## CaBiGa2O6 (R3, no. 146)
r²SCAN results
average Bader volume per Ca atom: 11.6 Å³
average Bader volume per Bi atom: 15.6 Å³
average Bader volume per Ga atom: 7.1 Å³
average Bader volume per O atom: 12.4 Å³

## YFe3 (P63/mmc)
r²SCAN results
average Bader volume per Y atom: 15.2 Å³
average Bader volume per Fe atom: 16.0 Å³

## MnRh4Ge2 (R-3m)
r²SCAN results
average Bader volume per Mn atom: 9.3 Å³
average Bader volume per Rh atom: 16.8 Å³
average Bader volume per Ge atom: 12.6 Å³

## ordered Ta2.5Nb0.5Rh (P-4m2, no. 115)
r²SCAN results
average Bader volume per Ta atom: 15.8 Å³
average Bader volume per Nb atom: 15.0 Å³
average Bader volume per Rh atom: 20.8 Å³

## K4Ce3BiSe8 (R-3m, no. 166)
r2SCAN+rVV10 results
average Bader volume per K atom: 21.6 Å³
average Bader volume per Ce atom: 21.5 Å³
average Bader volume per Bi atom: 24.2 Å³
average Bader volume per Se atom: 39.8 Å³

## La2Pd6AuB (C2/m, no. 12)
r²SCAN results
average Bader volume per La atom: 21.9 Å³
average Bader volume per Pd atom: 19.5 Å³
average Bader volume per Au atom: 23.2 Å³
average Bader volume per B atom: 6.0 Å³

## Y2RuAl3 (P6_3/mmc, no. 194)
r²SCAN results
average Bader volume per Y atom: 16.1 Å³
average Bader volume per Ru atom: 31.9 Å³
average Bader volume per Al atom: 17.0 Å³

## Dy2Ru2O7 (Fd-3m)
r²SCAN results
average Bader volume per Dy atom: 12.9 Å³
average Bader volume per Ru atom: 11.1 Å³
average Bader volume per O atom: 11.8 Å³

## Tl2HgCdF6 (C2/m)
r²SCAN results
average Bader volume per Tl atom: 27.9 Å³
average Bader volume per Hg atom: 17.6 Å³
average Bader volume per Cd atom: 13.9 Å³
average Bader volume per F atom: 14.5 Å³

## KGd2CuMo4O16 (C2/c, no. 15)
r²SCAN results
average Bader volume per K atom: 19.3 Å³
average Bader volume per Gd atom: 14.0 Å³
average Bader volume per Cu atom: 11.2 Å³
average Bader volume per Mo atom: 9.8 Å³
average Bader volume per O atom: 14.0 Å³

## SrIrPdGe2 (P4/nmm, no. 129)
r²SCAN results
average Bader volume per Sr atom: 17.4 Å³
average Bader volume per Ir atom: 24.7 Å³
average Bader volume per Pd atom: 20.6 Å³
average Bader volume per Ge atom: 17.0 Å³

## LaMgPd5P2 (P4/mmm, no. 123)
r²SCAN results
average Bader volume per La atom: 19.2 Å³
average Bader volume per Mg atom: 5.7 Å³
average Bader volume per Pd atom: 18.4 Å³
average Bader volume per P atom: 15.7 Å³

## TaRu2P (Pnma, no. 62)
r²SCAN results
average Bader volume per Ta atom: 13.0 Å³
average Bader volume per Ru atom: 14.9 Å³
average Bader volume per P atom: 13.3 Å³

## Ag2CO3 (P31c)
r²SCAN results
average Bader volume per Ag atom: 18.4 Å³
average Bader volume per C atom: 3.0 Å³
average Bader volume per O atom: 12.4 Å³

## Mn3FeS4 (P-43m, no. 215)
r²SCAN results
average Bader volume per Mn atom: 13.6 Å³
average Bader volume per Fe atom: 11.8 Å³
average Bader volume per S atom: 31.0 Å³

## BaZn2P2 (P-3m1, no. 164)
r²SCAN results
average Bader volume per Ba atom: 26.1 Å³
average Bader volume per Zn atom: 14.8 Å³
average Bader volume per P atom: 27.3 Å³

## RhPd14Ga (Amm2, no. 38)
r²SCAN results
average Bader volume per Rh atom: 15.1 Å³
average Bader volume per Pd atom: 15.0 Å³
average Bader volume per Ga atom: 11.7 Å³

## Mn2OF3 (Pnma, no. 62)
r2SCAN+U results
average Bader volume per Mn atom: 9.1 Å³
average Bader volume per O atom: 14.3 Å³
average Bader volume per F atom: 13.6 Å³

## ErGa2 (P6/mmm, no. 191)
r²SCAN results
average Bader volume per Er atom: 17.2 Å³
average Bader volume per Ga atom: 21.6 Å³

## Ca7Pt2Au2 (Imm2)
r²SCAN results
average Bader volume per Ca atom: 16.0 Å³
average Bader volume per Pt atom: 47.3 Å³
average Bader volume per Au atom: 45.8 Å³

## Ga3Sn5F19 (I4cm)
r²SCAN results
average Bader volume per Ga atom: 6.6 Å³
average Bader volume per Sn atom: 21.5 Å³
average Bader volume per F atom: 14.4 Å³

## Y3Ni5Al19 (Cmcm, no. 63)
r²SCAN results
average Bader volume per Y atom: 15.7 Å³
average Bader volume per Ni atom: 28.4 Å³
average Bader volume per Al atom: 12.8 Å³

## RbK3Au2Bi2 (Pm)
r2SCAN+rVV10 results
average Bader volume per Rb atom: 30.5 Å³
average Bader volume per K atom: 24.4 Å³
average Bader volume per Au atom: 37.5 Å³
average Bader volume per Bi atom: 51.6 Å³

## C22H28Br2N4O2PtS2 (P-1, no. 2)
r2SCAN+rVV10 results
average Bader volume per N atom: 13.0 Å³
average Bader volume per H atom: 6.1 Å³
average Bader volume per Pt atom: 25.0 Å³
average Bader volume per C atom: 9.4 Å³
average Bader volume per O atom: 16.3 Å³
average Bader volume per S atom: 25.9 Å³